First-principles data

Task: estimate the PBEsol ΔSCF on HSE06 geometries result for a Zn atom (bonded to 1 H at 1.70 Å and 3 O at 1.94 to 2.12 Å; bonded to the added H; 0.4 Å into the amorphous InGaZn4O7 from the interface) at an O vacancy with added 2 H (charge +2; 1.2 Å into the amorphous Al2O3 from the interface) in a stack of amorphous Al2O3 film on amorphous InGaZn4O7 (remark: atoms' shifts narrowly missed their lab check; one small model of the interface; includes a wider rearrangement of the stack).
Answer: core-level Zn 2p binding-energy shift (relative to the same atom without the defect) 0.83 eV, initial-state part of the Zn 2p shift (relative to the same atom without the defect) 1.20 eV and final-state (screening) part of the Zn 2p shift (relative to the same atom without the defect) -0.37 eV

Task: estimate the PBEsol ΔSCF on r²SCAN geometries result for Ir on Ga's site in InGaZnO4 (space group P2/m) (Ga and Zn ordered in rows, charge +2, atom: Zn with 5 O at 1.94 to 2.29 Å, 3.4 Å from the defect) (remark: such values missed their lab check, which had only other elements).
Answer: core-level Zn 2p binding-energy shift (relative to the perfect crystal) 0.86 eV

Q: What does r²SCAN ΔSCF give for a Zn atom (neighbours O at 1.94, 1.96, 1.97 and 2.13 Å; nearest metal Ga at 2.79 Å; 2.54 Å from the defect) at interstitial H (charge +1; as a hydroxyl; nearest metals Zn at 2.5 Å, Zn at 2.5 Å, Zn at 2.5 Å, In at 2.6 Å and Zn at 3.1 Å) in a-InGaZnO (In:Ga:Zn = 1:3:6) (remark: not checked against measurements; a learned potential made the glass; without the cell's charged background, about 0.2 eV higher per unit of positive charge)?
A: The core-level Zn 2p binding-energy shift (relative to its element's mean in the defect-free film) is 0.15 eV.

Q: What does r²SCAN ΔSCF give for a Zn atom (with a share of the trapped electrons; neighbours O at 1.96, 1.98 and 2.01 Å; nearest metal Zn at 2.39 Å; 6.14 Å from the defect) at interstitial H (charge -1; as a hydroxyl; nearest metals Zn at 2.3 Å, Zn at 2.4 Å, Zn at 2.8 Å, Zn at 2.8 Å and In at 2.8 Å) in a-InGaZnO (In:Ga:Zn = 5:1:6) (remark: not checked against measurements; a learned potential made the glass; it may ionize in a larger cell; metals trap two of the electrons, and in HSE06 such forms are almost never as stable as charge +1; includes a lasting rearrangement of the glass; without the cell's charged background, about 0.2 eV higher per unit of positive charge)?
A: The core-level Zn 2p binding-energy shift (relative to its element's mean in the defect-free film) is 0.06 eV.